{"compound": "La₃CuN₃", "space_group": "P4/mmm", "method": "LDA", "remark": "doubtful: it includes the strain energy of another functional's geometry", "ΔH_f [eV per atom]": -1.35}
{"compound": "AcHgO₆I", "space_group": "P312", "system": "+3% equibiaxial strain in (0001)", "method": "r²SCAN", "calculated bandgap [eV]": 1.79}
{"compound": "Hf2Zr4TiVN4", "space_group": "Imm2", "method": "r²SCAN+SOC", "electronic DOS in a window of about ±0.4 eV centered on the Fermi energy [states/eV per atom]": 0.479}
{"compound": "AlSBr", "space_group": "P3m1", "method": "r²SCAN+rVV10", "calculated bandgap [eV]": 3.54}
{"compound": "La4As", "space_group": "Pm-3m", "method": "SevenNet-0 (machine-learned potential)", "V/N [Å³ per atom]": 40.6}
{"compound": "Cd3HgSe4", "space_group": "R3m", "system": "on the lattice of Cd3HgS4", "method": "PBEsol", "remark": "without LO-TO splitting", "top zone-centre optical mode [cm^-1]": 230}
{"compound": "wurtzite beryllium oxide", "system": "-2% equibiaxial strain in (101̄0)", "method": "r²SCAN", "remark": "without LO-TO splitting", "top zone-centre optical mode [cm^-1]": 910, "lab value": "unstrained BeO (bromellite, P63mc): highest zone-centre phonon 1097 cm⁻¹ (Raman)"}
{"compound": "PtGeSi", "space_group": "P4/nmm", "method": "PBEsol", "bulk modulus B [GPa]": 143}